Simulation summary

r²SCAN gives HgGaAlTe3Se in P1 (remark: doubtful) a me* of 0.16 m₀. r²SCAN predicts that Cd2Hg2S3Se in Amm2 has a me* of 0.06 m₀. PBEsol gives Ra3SrO4 in Cmmm a me* of 0.51 m₀. mBEEF predicts that RhAlCl6 in C2 (remark: doubtful) has a me* of 4.47 m₀. r²SCAN gives MgGeN2O8 in C2/m a me* of 0.50 m₀. PBEsol gives CdBeSSe in P3m1 a me* of 0.20 m₀. LDA predicts that NaHgPS4 in I-4 has a me* of 0.39 m₀. vdW-DF2 gives SnZnSe2 in R3m a me* of 0.23 m₀.